Calculated properties

gas-phase reaction Cu(hfac)2(NH2Me) → Cu(hfac)2 + MeNH2, hfac: hexafluoroacetylacetonato by r²SCAN-D4//PBE0-D3(BJ) (remark: this method missed its lab check) → bond dissociation enthalpy (BDE) at 298 K 72.8 kJ mol⁻¹
acac adsorbed on Al/Ni-terminated NiAl(110) precovered with 6.4 O per nm², 0.94 nm² cell, acac: acetylacetonate by RPBE//rev-vdW-DF2 (remark: the same calculation in rev-vdW-DF2 missed its lab check on clean surfaces; the search may have missed a lower arrangement of the layer) → formation energy taking CH4(g), H2O(g) and H2(g) as reference states 5.74 eV, adsorption energy penalty vs. the clean surface (positive = weaker binding) -0.08 eV
anatase polymorph of TiO2 with substitution of 1 Ti by La and 1 O by Cl in every 8 formula units, most stable arrangement identified, unstressed, Cm (No. 8), ideal anatase frame with a ≤ b, mechanically clamped monodomain at 0 K by r²SCAN+rVV10 with PBEsol's Born charges and ε∞ (remark: this method missed its lab check; the anatase cell is partly reconstructed; its symmetry isn't settled) → mean static relative permittivity 26.3, ε_a(0) 33.9, static dielectric constant along b 22.3, static k value in the c direction 22.8
transition state for the gas-phase silylation reaction SiH2Cl2 + Si2Cl6 → SiH2ClSiCl3 + SiCl4, on the singlet potential energy surface by ωB97X-D3(BJ) → r(Si–Cl) for the bond being broken 2.23 Å, Mayer bond order of the breaking Si–Cl bond 0.66, Si···Si distance (breaking bond) 2.99 Å, Si-Si Mayer bond order (breaking bond) 0.31, Si–Si distance of the bond being formed 2.65 Å, MBO(Si–Si) for the bond being formed 0.54
reaction Ru(Cp)* + O* → Ru* + cyclo[CH(O)CHCHCHCH]* on Ru(0001) by harmonic transition-state theory on optB88-vdW//rev-vdW-DF2 (remark: the same calculation in rev-vdW-DF2 missed its lab check on barriers; the saddle is only one stage's, and another may be higher; DFT didn't follow the whole path) → log10 of the forward rate constant in s⁻¹ at 200 °C, per site at unit coverages -14.6, log10 of the forward rate constant in s⁻¹ at 300 °C, per site at unit coverages -10.1, log10 of the forward rate constant in s⁻¹ at 400 °C, per site at unit coverages -7.0, log₁₀(k_−1/s⁻¹), reverse step, per site with θ = 1 for each reacting adsorbate, T = 300 °C 4.7
O3 on partially silylated alpha-cristobalite SiO2(101) with 2.4 OSiMe3 and 2.4 OH per nm², coverage 0.61 per nm², reacted: CH3O3 (with CH3 from the surface, on Si), 1 O-O bond opened and 1 O-O bond formed by HSE06-D3//r²SCAN+rVV10 (remark: not checked against measurements; one of several forms of this termination; other products may be lower) → reaction energy for chemisorption from the gas, with reaction at the surface (negative = exothermic) -3.13 eV
amorphous In-Ga-Zn oxide (In:Ga:Zn = 4:2:3), O atom (bonded to 3 In and 1 Zn at 1.94 to 2.28 Å), defect-free, quenched sample 4 by DFT-r2SCAN (remark: such values missed their lab check; a learned potential made the glass) → ¹⁷O C_Q 1.76 MHz, electric-field-gradient (EFG) asymmetry η 0.34
second intermediate in the aqueous cleavage of the Si-O bond of Si(OSi(OH)3)2(OH)-OSi(OH)3 (a cluster model of SiO2) by OH⁻, 3 further explicit waters, etchant at 1 mol/L, associative path; at this point: adduct by B3LYP-D4/C-PCM → length of the Si–O bond to the leaving group 1.690 Å
Zr-substituted perovskite BaTiO3 (1 Zr on Ti sites per 8 formula units), fully relaxed, space group R3m, pseudocubic a ≤ b ≤ c, single-domain response at constant strain, 0 K by r²SCAN+rVV10 with PBEsol's Born charges and ε∞ (remark: this method missed its lab check; the cell is polar, so this may be a frozen ferroelectric's response) → mean static relative permittivity 40.7, ε_a(0) 40.7, static dielectric constant along b 40.7, static k value in the c direction 40.7
wurtzite-type ZnO with magnesium substituted on 33.3% of the cation sites, (0001) film, -1% biaxial strain, one Zn32Mg16O48 SQS by r²SCAN+rVV10 → V per cation 23.21 Å³, ratio of lattice constants c/a 1.626, average internal structural parameter u 0.3777, average biaxial film stress σ_f (compressive negative) -2.2 GPa
hydroxylated m-HfO2(-111) slab with 2.3 singly coordinated and 2.3 bridge-bonded OH groups per nm² of surface, surface Hf atom (bonded to 6 O, and to O of the adsorbate; 1.6 Å below the adsorbate-free surface's top heavy atom; one of 2 alike) beside the adsorbed product of the step O-H* + MoO2Cl2 → O-MoO2Cl* + HCl, surface coverage 0.76 nm⁻² by HSE06 ΔSCF on r²SCAN+rVV10 geometries (remark: its lab check passed, but had no case like this; the product may have lower forms; less sure for a transition metal in a compound) → Hf 4f7/2 CLS relative to the substrate component 0.17 eV
HfSiO4 [I41/amd, #141], nitrogen dopant on an oxygen site (NO), charge +3, spin 1, about C1 symmetry, nucleus: Si with 4 O at 1.58 to 1.77 Å, 2.4 Å from the atom with the most spin by r²SCAN on HSE06 geometries (remark: this charge is never the stable one; a lower, rearranged state exists) → net unpaired spin inside the atomic Voronoi polyhedron 0.019 electrons